Calculations on MgTa2O6 (C2/m) with DFT (r2SCAN) yield a Ta-site bond length averaged over the 5 nearest neighbours of 1.965 Å.